Simulation summary

Calculations on Co9Sb8Zr8 (F-43m, no. 216) with r²SCAN yield a volume of 18 A^3/atom.
Calculations on Fe4LuTh (F-43m, no. 216) with r²SCAN yield a volume of 16 A^3/atom.